First-principles data

H interstitial in amorphous In-Sc-O (In:Sc = 5:1) | HSE06 (relaxed in HSE06) (remark: a learned potential made the glass; probably too shallow; leaves out levels buried in the valence band) | standard deviation over sites of the occupied Kohn-Sham level of H, charge -1: 0.21 eV
clean Ge(001)-(2×1), neutral Sb atom on Ge's site, 1.28 nm² cell | rev-vdW-DF2//r2SCAN+rVV10 (remark: r2SCAN+rVV10 missed its lab check; may include the trapping of the dopant's carrier) | segregation energy to the 2nd atomic layer from the 9th (negative = energetically favored): -0.44 eV
clean (110)-oriented NiAl surface, surface Al atom (bonded to 6 Ni and 3 Al, and to Cl of the adsorbate; 0.1 Å above the adsorbate-free surface's top heavy atom) beside intact adsorbed WOCl4, coverage 1.08 per nm² | PBEsol ΔSCF on r2SCAN+rVV10 geometries (remark: its lab check passed, but had no case like this; partly dissociated, with a bond stretched by over 18%) | ΔEB(Al 2p3/2) relative to the substrate line: 0.43 eV
amorphous oxide of Ga and Zn in the atomic ratio 1:5, O atom (of a hydroxyl; neighbours Zn at 2.04 Å (which has 4 O), Zn at 2.12 Å (5 O), Zn at 2.34 Å (4 O); H at 0.995 Å; 1.0 Å from the defect) at interstitial H (charge -1; as a hydroxyl; nearest metals Zn at 2.3 Å, Zn at 2.4 Å, Zn at 2.5 Å, Ga at 2.5 Å and Zn at 2.7 Å) | r2SCAN ΔSCF (remark: a learned potential made the glass; metals trap two of the electrons, and in HSE06 such forms are almost never as stable as charge +1; includes a lasting rearrangement of the glass; without the cell's charged background, about 0.2 eV higher per unit of positive charge) | XPS chemical shift ΔEb of the O 1s level relative to its mean in the defect-free film: 0.55 eV
vacuum-separated HfO₂ (010) slab containing 6 cation planes and constructed from the non-centrosymmetric orthorhombic structure (space group Pca2_1), polar axis c, with 1 H2O taken up on each face per 26 Å² cell | HSE06 on r2SCAN+rVV10 geometries (remark: not checked against measurements; the bare film is only metastable; sensitive to the arrangement of H) | change in ionization potential relative to the bare film (from the bulk VBM, averaged over both surfaces): -0.84 eV
gas-phase dissociation AuMe(PMe3) → Au(PMe3) + CH3 | CCSD(T)//ωB97X-D3(BJ) (remark: not checked against measurements) | bond dissociation energy (BDE) at 0 K: 3.25 eV
sapphire (aluminum(III) oxide), Zn–Y defect pair (Zn_Al–Y_Al), charge 0, spin 1/2, about C1 symmetry | DD-PBE0 on HSE06 geometries | sum of Al atomic spin populations: -0.02 electrons | sum of O atomic spin populations: 1.00 electrons | sum of Y atomic spin populations: 0.01 electrons | sum of Zn atomic spin populations: 0.01 electrons
ditantalum carbide (Ta₂C) (space group P3̄m1, No. 164), F interstitial defect, most stable site, F next to 4 Ta, F taken from HF with release of H2 | r²SCAN (remark: not checked against measurements) | energy of solution ΔE_sol (ZPE not included): 1.84 eV | E_sol (with ZPE): 1.83 eV
cubic yttrium sesquioxide (space group Ia3̄, No. 206), substitutional Sn impurity at the Y site, charge -2, spin 1/2, on the Y site with 6 O at a mean 2.28 Å, about C3 symmetry, nucleus: O with 3 Y at 2.16 to 2.26 Å, 2.84 Å from the atom with the most spin, mean of 3 alike | r2SCAN on HSE06 geometries (remark: this charge is never the stable one; in a test radical the isotropic part was over 25% off the all-electron value) | ¹⁷O isotropic hyperfine coupling constant: -27.8 MHz | axial component of the ¹⁷O hyperfine tensor, (A∥ − A_iso)/2: -4.38 MHz
bare Al(111) surface, ordered monolayer of the thiol C11H25NS (R-SH → RS* + ½ H2, R = 11-aminoundecyl) | rev-vdW-DF2 (remark: not checked against measurements; a thicker slab binds a little more weakly; a small difference, which magnifies errors) | energy change per molecule added on taking the packing density from 3.63 to 4.15 per nm² (negative if energy is released): -1.7 eV | energy change per molecule added on taking the packing density from 4.15 to 4.84 per nm² (negative if energy is released): -1.9 eV
amorphous In-Ga oxide (In:Ga = 2:1), O atom (neighbours In at 2.06 Å (which has 6 O), In at 2.09 Å (5 O), In at 2.12 Å (6 O), In at 2.36 Å (6 O)), defect-free, quenched sample 4 | r²SCAN (remark: not checked against measurements; a learned potential made the glass) | O 1s XPS binding energy shift (initial-state approximation) referenced to the mean of all O sites in the defect-free film: -0.09 eV
the aqueous cleavage of the Si-O bond of Si(CH3)(OH)2-OH (a cluster model of a low-k organosilicate) by HF with H3O⁺, 3 further explicit waters, etchant at 1 mol/L, its parts already together, associative path | ωB97M-V/SMD//B3LYP-D4 (remark: this method missed its lab check) | Gibbs free energy change from the separated reactants to the product complex at 25 °C: -12.1 kJ mol⁻¹
SiH3 adsorbed on Si-terminated tetragonal MoSi2(112) precovered with 9.7 F per nm², 1.24 nm² cell | rev-vdW-DF2 (remark: the surface itself rearranges; may include a further rebuilding of the surface) | Bader net charge Q_ads: -0.08 e | change in surface work function after adsorption: -0.06 eV | highest harmonic vibrational frequency of the adsorbate: 2242 cm^-1
hexagonal La2O3 (space group P-3m1), Ge on La's site next to Ge on La's site, charge -1, spin 1/2, about C1 symmetry, nucleus: O with 1 Ge at 1.82 Å and 3 La at 2.51 to 2.74 Å, 1.82 Å from the atom with the most spin | PBEsol on HSE06 geometries (remark: this charge is never the stable one) | ¹⁷O isotropic hyperfine coupling constant: -48.3 MHz | axial component of the ¹⁷O hyperfine tensor, (A∥ − A_iso)/2: -16.9 MHz | ¹⁷O quadrupole coupling constant: -4.97 MHz | spin density integrated over the atom's Voronoi cell: 0.109 electrons
aqueous half-reaction [Ru(NH3)3(H2O)4]⁴⁺ + e⁻ ⇌ [Ru(NH3)3(H2O)3]³⁺ + H2O | ωB97M-V/SMD//B3LYP-D4 with no outer waters and a literature proton hydration energy (remark: this method missed its lab check; the method's mean absolute error on like measurements is 0.49 V) | standard potential E° vs. SHE: 3.20 V
dissociation of adsorbed SiH₂Cl₂ into SiHCl₂* and H* on Si-terminated Mo₃Si(110) bearing 3.7 PF₃ per nm², 1.35 nm² cell | harmonic transition-state theory on rev-vdW-DF2 (remark: this method missed its lab check on clean surfaces' barriers; the layer rearranges into a higher form than its reference, and a lower one may exist; an adsorbed state may be short-lived) | decadic logarithm of the forward rate coefficient in s⁻¹ at 200 °C: 12.3 | decadic logarithm of the forward rate coefficient in s⁻¹ at 300 °C: 12.5 | decadic logarithm of the forward rate coefficient in s⁻¹ at 400 °C: 12.7
gas-phase dissociative electron attachment e⁻ + MnCp(CO)2(PH3) → MnCp(CO)(PH3)⁻ + CO | B2GP-PLYP-D3(BJ)//ωB97X-D3(BJ) (remark: not checked against measurements; the double hybrid and the other functionals disagree; spin-contaminated) | thermochemical threshold Eth(0 K): 2.67 eV
vacuum-separated Hf₀.₅Zr₀.₅O₂ (111) slab containing 3 cation planes and constructed from the non-centrosymmetric orthorhombic structure (space group Pca2_1), polar axis c, Hf and Zr in alternate planes, with 4 × (O replaced by 2 F) on each face per 45 Å² cell | one-shot HSE06 on r2SCAN+rVV10 orbitals and geometries (remark: not checked against measurements; it may have no barrier to the lower form; only metastable; the k-mesh can miss a band edge) | electron affinity from the bulk CBM at the negative polar surface: 4.92 eV
polar orthorhombic Hf₀.₅Zr₀.₅O₂ (space group 29) with cation-site Mg at 6.25% and compensating O vacancies on 3.12% of the O sublattice, clamped to the polar phase's (001) plane at +2% biaxial strain, in its own lowest orientation, one quasi-random Hf15Zr15Mg2O62 cell | HSE06 on r2SCAN+rVV10 geometries (remark: not checked against measurements) | energy relative to the polar orthorhombic Pca2_1 film: -13.5 meV per formula unit
wurtzite aluminium nitride (space group P6₃mc, No. 186), vacancy–Sc defect pair (V_Al–Sc_Al), charge 0, spin 3/2, about Cs symmetry, nucleus: Al with 4 N at 1.87 to 1.89 Å, 1.87 Å from the atom with the most spin, mean of 2 alike, the lower in isotropic coupling's size of 2 such | HSE06 (remark: the isotropic part lacks core polarization) | isotropic ²⁷Al HFCC: -8.78 MHz | ²⁷Al anisotropic hyperfine constant b (A∥ = a + 2b): 0.38 MHz
gas-phase Rh(hfac)(CO) + HCl oxidative addition yielding RhH(hfac)Cl(CO), hfac: hexafluoroacetylacetonate | ωB97M-V//ωB97X-D3(BJ) (remark: this method missed its lab check on activation energies) | relative enthalpy ΔH of the singlet TS in step 2 of 2 at 298 K (separated reactants as zero): -68.6 kJ mol⁻¹
amorphous phase of In-Ga-Zn-O with 1:4:1 cation stoichiometry, O atom (bonded to 1 In and 2 Ga at 1.83 to 2.35 Å), defect-free, quenched sample 5 | r²SCAN (remark: such values missed their lab check; a learned potential made the glass; the sign means little, as η is near 1) | nuclear quadrupole coupling constant C_Q of ¹⁷O: -4.48 MHz | ηQ: 0.92
germanium (Ge) (space group P6₃/mmc, No. 194), interstitial Li at the (0001) I3 (T2) stacking fault, charge +1, relative to its lowest site in the bulk | PBEsol on rescaled r2SCAN geometries (VASP) (remark: not checked against measurements) | E_site at d = 0.0 Å from the fault center (next to 6 Ge): 0.028 eV
an O vacancy with added Se near the interface of amorphous SiO2 on amorphous InGaZnO4, 0.8 Å into the amorphous InGaZnO4 from interface 1 | HSE06 (remark: one site in one model; a lower structure may be missing; not checked against measurements) | detachment energy of selenium as a free atom, with the charge state staying at +2: 1.27 eV | Eb(Se) at EF = EC of a-InGaZnO₄ (vs. free Se atom, Eb > 0 means bound): 2.62 eV